Task: estimate the PBEsol ΔSCF on r2SCAN+rVV10 geometries result for a C atom (bonded to 3 H and C; one of 8 alike) of intact adsorbed Ti(OiPr)4 on distorted form of the adsorbate-free c-TaN(100) surface (at a coverage of 0.65/nm²) (remark: not checked against measurements; the thin slab distorts; the surface is metastable, as it has a lower form; the slab is probably too thin, so it may be 0.4 eV off; the hole is probably overscreened in this small cell).
Answer: core-level C 1s binding-energy shift (relative to C bonded to 3 H and C in gaseous Ti(OiPr)4, after adding the adsorbate-free surface's work function) -1.08 eV

Q: What does HSE06 hybrid DFT give for a Si vacancy containing 3 extra H near the interface of an amorphous SiO2 film on amorphous InGaZnO4 (in the amorphous SiO2, 1.8 Å away from interface 1) (remark: one site in one model)?
A: The total spin magnetisation in charge state -1 is 0.00 μ_B.

Task: estimate the DFT (PBEsol) result for the band of the W-Cl stretch of Cl bonded to Ru and W (one mode per cell) at the reacting site after the step WCl4* → WCl3* + Cl* (earlier: WCl5 dissociates at its bond to Cl) on Ru(0001) (clean) (A_cell = 1.0 nm²) (remark: not checked against measurements; the product may have lower forms).
Answer: IR intensity per cell with the field normal to the surface 1.3 km/mol

Q: What does DD-PBE0 on HSE06 geometries give for Ir on Zr's site in monoclinic ZrO2 (P21/c) (charge +3, spin 2, about C1 symmetry, nucleus: O with 1 Ir at 1.98 Å and 3 Zr at 2.21 to 2.46 Å, 1.98 Å from the atom with the most spin)?
A: The Fermi contact hyperfine coupling a_iso of ¹⁷O is -3.36 MHz, the anisotropic ¹⁷O hyperfine coupling constant b (A∥ = a + 2b) is -2.91 MHz, the ¹⁷O nuclear quadrupole coupling e²Qq/h is -4.75 MHz and the Voronoi spin population of the atom is 0.140 electrons.

Task: estimate the LAK on r2SCAN geometries result for an O vacancy holding one H (charge 0; as H on metal; the missing O was bonded to 1 In and 2 Zn; nearest metals Zn at 1.5 Å, Zn at 2.2 Å, In at 2.3 Å, Ga at 3.0 Å and Zn at 3.4 Å) in low-density amorphous InGaZnO4 (5.53 g/cm³) (remark: not checked against measurements; a learned potential made the glass; it may ionize in a larger cell; this form is never the stable one in HSE06).
Answer: In, Ga and H hyperfine-induced ESR width (SD of the full spectrum about its centre) 57.8 mT, standard deviation of the full EPR spectrum due to In, Ga and H hyperfine splittings excluding the largest-contributing nucleus 5.3 mT and spin participation ratio (as a fraction of a cell of about 170 atoms) 0.048

Q: What does HSE06 hybrid DFT give for Si on Ga's site with added H near the interface of SiO2 on the polar faces of GaN (3.3 Å into the GaN from interface 1, the Ga face, (0001), of GaN against SiO2) (remark: one site in one model)?
A: The total spin magnetisation in charge state 0 is 0.00 μ_B.

Task: estimate the r2SCAN meta-GGA result for a Zn atom (bonded to 4 O at 1.91 to 2.04 Å) in amorphous In-Zn oxide (In:Zn = 1:3) (defect-free, quenched sample 6) (remark: such values missed their lab check; a learned potential made the glass).
Answer: ⁶⁷Zn C_Q -10.2 MHz and electric-field-gradient (EFG) asymmetry η 0.80

Task: estimate the r2SCAN+rVV10 result for a zero-bias junction of FE Hf0.5Zr0.5O2(001) (Pca2_1) with O-terminated IrO2(100) on both sides (8 cation planes thick, ordered alloy, rutile IrO2 strained to fit the film, abrupt single-domain model, polarization counted from cubic fluorite, with 1/2 N added for each outermost cation at its top interface, polarized toward the top interface, at the interface that the polarization points away from) (remark: not checked against measurements; the film reconstructed here).
Answer: areal number density of film Hf to electrode Ir contacts 6.3 per nm², minimum Hf(film)–Ir(electrode) interatomic distance d_min 3.07 Å and mean contact distance d(Hf_film–Ir_electrode) 3.26 Å

Q: What does DD-r2SCAN give for In on Si's site next to Se on Si's site in diamond cubic Si (Fd-3m) (in its lowest form at each charge)?
A: The (0/1+) defect level above the top of the valence band is 0.84 eV, the dε(+1/0)/dP, referenced to the VBM is -4 meV/GPa and the pressure coefficient of EC − ε(+1/0) is -13 meV/GPa.

Q: What does rev-vdW-DF2 give for CHC(C)O on the mixed aluminum/ruthenium-terminated RuAl (110) surface?
A: The net Bader charge of the adsorbate is -1.48 e, the work function change upon adsorption at one adsorbate per 1.01 nm² is 0.56 eV and the ω_max of the adsorbate (harmonic) is 2935 cm⁻¹.

Q: What does r2SCAN+rVV10 give for the ligand transfer F* + TiCl4 → Cl* + TiFCl3, which hands Cl to the added Zn atom (originally bonded to 5 F) on ZnF2(110) with one added ZnF2 unit (1.65 nm² cell) (remark: the saddle may be that of another motion)?
A: The zero-point energy correction to the activation barrier, relative to the adsorbed state is -0.02 eV and the difference in zero-point vibrational energy between the transition state and the separated reactants is 0.01 eV.

Task: estimate the r2SCAN meta-GGA result for Ga on In's site next to Si on In's site in bixbyite In2O3 (Ia-3) (charge +1, C1 symmetry, local vibrational mode: the highest of 4 found about its light atoms, mainly a stretch of O-Si) (remark: its lab check passed, but had no case like this).
Answer: isotopic shift Δν in the harmonic approximation (³⁰Si relative to ²⁸Si at the Si atom of the defect) -7.1 cm⁻¹ and Δω_harm (¹⁶O → ¹⁸O at an O site 1.67 Å from the defect Si) -29.9 cm⁻¹

Q: What does RPBE+D4 give for Si at the coherent Cu(111)/bilayer h-BN interface (one solute atom per 0.66 nm², with BN strained 0.7% and 0.7% to fit a 1:1 surface-cell match at 0° rotation) (remark: the same calculation in r2SCAN missed its lab check; an idealized interface, with no sites tried inside the BN; includes a transfer of charge that parted faces wouldn't have)?
A: The Δ(2γ_int) per solute atom in the Rice-Wang model, solute on the BN fracture surface (negative = embrittling) is 4.79 eV.

Q: What does r2SCAN+rVV10 give for free-standing rs-ZnO(100) (bulk space group Fm-3m, thickness of 8 cation layers) (2×2 surface unit cell, area 36 Å², HF adsorbed on both sides, 2 on each) (remark: not checked against measurements)?
A: The surface energy σ (mean of both faces, relative to the crystal and free HF at 0 K) is -0.19 J/m^2, the total energy minus the energies of bulk wurtzite (B4, P63mc) and isolated HF at 0 K is 120.7 meV per cation, the relative energy of the parent bulk structure with respect to wurtzite (P63mc) is 148.0 meV per cation and the average adsorption energy E_ads per HF molecule, referenced to the clean slab (negative if favourable) is -1.445 eV.

Q: What does DD-r2SCAN give for the Rh_i defect in cubic GaAs (N↑ − N↓ equivalent to 2 μB at q = +1 and 1 μB at q = 0) (remark: such values missed their lab check)?
A: The vertical emission energy for radiative electron capture at charge state +1 is 0.39 eV, the vertical optical transition energy for electron ionization at q = 0 is 0.77 eV, the vertical PL energy, valence band hole captured by the defect at q = 0 is 0.58 eV and the vertical hole photoionization energy of the defect in charge state +1 is 0.96 eV.

Task: estimate the PBE0-D3(BJ)//ωB97X-D3(BJ) result for the gas-phase ligand exchange Ti(N(CH3)2)3Cp + SiH2Cl2 → Ti(N(CH3)2)2CpCl + SiH2ClN(CH3)2 (remark: not checked against measurements).
Answer: singlet TS enthalpy relative to isolated reactants (T = 298 K) 19.0 kJ mol⁻¹

Q: What does r2SCAN+rVV10//rev-vdW-DF2 give for cyclo[CH(SiI)CHCHCHCH] adsorbed on Ni/Si-terminated NiSi(010) (axes b < a < c) (remark: the same calculation in rev-vdW-DF2 missed its lab check)?
A: The E_f (vs. HI(g), SiH4(g), CH4(g), H2(g)) is 2.88 eV.

Task: estimate the DFT (PBEsol) result for the band of the Si-N stretch of NH2 bonded to Si (mixed with the motion of the slab's own bonds; 9 modes per cell) on β-Si3N4(0001) covered with NH2 (6.0 nm⁻²) and NH (6.0 nm⁻²) (A_cell = 1.5 nm²) (remark: not checked against measurements).
Answer: IR intensity per cell with the field normal to the surface 87 km/mol

Q: What does ωB97M-V//r2SCAN+rVV10 give for the ligand transfer F* + GaCl3 → Cl* + GaFCl2, which hands Cl to a top Al atom (originally bonded to 3 O and 3 F) on fluorinated α-Al2O3 (0001) surface with an F coverage of 15.3 nm⁻² (A = 1.37 nm² per surface cell) (remark: r2SCAN+rVV10 missed its lab check on barriers; a surface atom is also pulled from its site)?
A: The reaction barrier with respect to the adsorbed reactant is 2.03 eV, the TS energy relative to separated reactants is 1.61 eV and the Ea,rev (from the adsorbed products) is 0.10 eV.

Task: estimate the result of a mean-field microkinetic model on rev-vdW-DF2 (worse than guessing on published processes) for thermal ALD of W on W(110) using W(C6H6)2 and H2O (doses: 10 Pa for 2 s then 100 Pa for 10 s, with 5 s purges) (remark: this model missed its lab check; the model has no sink for the precursor's carbon, so any that stays limits growth; saturation is unsure, as dense layers rebuild the surface; no growth of W, with solid WC favoured; that may be false, as this functional puts deposition too far uphill).
Answer: net W growth per cycle at 300 °C 0.0072 atoms/nm²

Task: estimate the r2SCAN meta-GGA result for an O atom (bonded to 1 In, 2 Ga and 1 Zn; 2.39 Å from the defect) at interstitial H (charge -1; as a hydroxyl; nearest metals Ga at 2.4 Å, Ga at 2.7 Å, Ga at 2.7 Å, In at 2.7 Å and In at 2.8 Å) in amorphous multicomponent oxide with In, Ga and Zn cations in a mole ratio of 1:3:2 (remark: not checked against measurements; a learned potential made the glass; metals trap two of the electrons, and in HSE06 such forms are almost never as stable as charge +1; without the cell's charged background, about 0.2 eV higher per unit of positive charge; with the core hole its sign may differ).
Answer: O 1s BE shift (initial state only) vs. mean O BE of the defect-free film 0.55 eV and initial-state oxygen 1s core-electron binding energy minus that of the same atom without the defect -0.07 eV

Q: What does DD-r2SCAN give for Na on Ca's site next to Na on Ca's site in CaF2 (Fm-3m) (in its lowest form at each charge) (remark: the spin is unsure; not checked against measurements)?
A: The (0/1+) defect level above the top of the valence band is 2.64 eV, the dε(+1/0)/dP, referenced to the VBM is -14 meV/GPa and the pressure coefficient of EC − ε(+1/0) is 85 meV/GPa.

Task: estimate the ωB97X-D3(BJ) result for the prereaction complex for gas-phase formation of Hf(CH3O)2I2 and HI from Hf(CH3O)I3 and CH3OH by protonolysis (multiplicity = 1).
Answer: r_Hf–I (bond cleaved in the reaction) 2.74 Å, Mayer bond order (MBO) of the Hf–I bond cleaved during the reaction 0.92, r_H–O (bond cleaved in the reaction) 0.97 Å, Mayer bond order (MBO) of the H–O bond cleaved during the reaction 0.93, separation of the hafnium and oxygen atoms between which the reaction forms a bond 2.30 Å and bond order (Mayer) of the Hf–O bond formed on going from reactants to products 0.33

Task: estimate the PBE0-D3(BJ) on r2SCAN+rVV10 geometries result for the reaction Ta-N + HCl → Ta-Cl + H-N of one molecule with one Ta-N bond in amorphous Ta3N5 (at one 2.12 Å bond picked as typical, with the attacked Ta bonded to 6 N, and the leaving N to 4 Ta at angles of 88°, 99° and 171° to the bond) (remark: a learned potential made the glass).
Answer: computed zone-center band gap of the bare supercell before adding the molecule 2.97 eV

Task: estimate the r2SCAN+rVV10 result for a single Al adatom on Ag(110).
Answer: closest Ag separation at the diffusion saddle point (lowest-barrier hop) 2.48 Å, height above the topmost atom of the clean surface at the saddle point of the lowest-barrier hop 1.03 Å, Bader charge at the saddle point of the lowest-barrier hop 0.96 e and adatom local spin magnetic moment, magnitude, by Hirshfeld analysis at the saddle of the minimum-barrier hop 0.00 μ_B

Task: estimate the RPBE result for Bi at the Σ9 symmetric tilt grain boundary with [1-10] tilt axis and (114) habit plane in fcc Cu (areal solute density 1/1.08 nm⁻²) (remark: only its sign in r2SCAN was checked against measurements).
Answer: Rice-Wang embrittlement energy per solute atom, signed negative for embrittlers and positive for cohesion enhancers, solute not redistributed after cleavage -1.04 eV

Q: What does PW6B95-D3(BJ)//ωB97X-D3(BJ) give for Ta(CH3)3Cl2 + Zn(C2H5)2 → Ta(C2H5)(CH3)2Cl2 + Zn(C2H5)(CH3) (gas-phase ligand exchange) (remark: not checked against measurements; DFT didn't confirm the whole path)?
A: The 298 K enthalpy of the transition structure for elementary step 2 of 2 on the singlet PES relative to infinitely separated reactants is 8.9 kJ mol⁻¹.

Q: What does r2SCAN+rVV10 give for an unsupported (011) nanosheet comprising 8 cationic layers of orthorhombic Pbcn-HfO2 (H2O adsorbed on both surfaces at 2 per 38 Å² each, indexed to lattice parameters 4.9, 5.7 and 5.2 Å) (remark: not checked against measurements; sensitive to the arrangement of H)?
A: The ⟨M–O⟩ bond length of 2-coordinated O at the higher-vacuum-level termination is 1.99 Å, the mean Bader charge qB of oxygen with 2 cation neighbours at the face where the vacuum level is higher is -1.28 e, the ⟨M–O⟩ bond length of 3-coordinated O at the higher-vacuum-level termination is 2.10 Å, the mean Bader charge qB of oxygen with 3 cation neighbours at the face where the vacuum level is higher is -1.33 e, the average bond length d of OH with 1 cation neighbor on the higher-vacuum-level side is 1.98 Å and the average Bader charge q(OH) at sites with 1 nearest-neighbour cation on the face of higher vacuum level is -0.66 e.

Task: estimate the r2SCAN-D4//ωB97X-D3(BJ) result for the gas-phase ligand exchange RhCl(PF3)2 + SiH2I2 → RhI(PF3)2 + SiH2ClI (remark: not checked against measurements; the saddle lies below the separated products).
Answer: singlet TS enthalpy relative to isolated reactants (T = 298 K) -58.5 kJ mol⁻¹

Task: estimate the HSE06 on r2SCAN+rVV10 geometries result for non-polar orthorhombic (Pbcn) HfO2 with In on 6.25% of the cation sites and compensating vacancies on 1.56% of the O sites (clamped to the polar phase's (001) plane at -2% biaxial strain, in its own lowest orientation, one quasi-random Hf30In2O63 cell) (remark: not checked against measurements).
Answer: ΔE_HOMO relative to the polar Pca2_1 film, aligned at the anions -0.41 eV and ΔE_CBM vs polar Pca21 film (anion alignment) -0.61 eV

Q: What does ωB97X-D3(BJ) give for gaseous Cr(CO)4(PH3)⁻ (doublet, anion of: tetracarbonyl(phosphine)chromium)?
A: The zero point energy (ZPE) is 1.665 eV.

Q: What does DFT (PBEsol) give for (La, Nb) co-doped monoclinic ZrO2 (P21/c) with 6.25% La and 6.25% Nb on the cation sites (in-plane cell vectors of the polar phase's (001) plane scaled by +2% biaxial strain, own orientation of lowest energy, one special quasi-random Zr28La2Nb2O64 cell) (remark: not checked against measurements)?
A: The relative energy (polar Pca2_1 film = 0) is -63.0 meV per formula unit.